DFT results

Within r2SCAN, hexagonal SrZrZn<sub>4</sub> in P6/mmm is found to have an unscreened Drude plasma frequency ħω_p of 3.52 eV, a minimum principal-axis bare plasma energy ħω_p,min of 2.08 eV, a lowest volume plasmon energy E<sub>p</sub> of 12.12 eV, an opaque-surface solar absorptance α<sub>sol</sub> of 47 %, a visible light transmittance of a 10 nm film of 21 % and a spectral extent of optical hyperbolicity of 0.04 eV. rhombohedral ZnCr<sub>2</sub>TiO<sub>6</sub> in R3 was studied in r²SCAN+U, where its in-plane (ab) hole effective mass equals 7.0 m₀ and its hole effective mass along the c axis equals 4.0 m₀.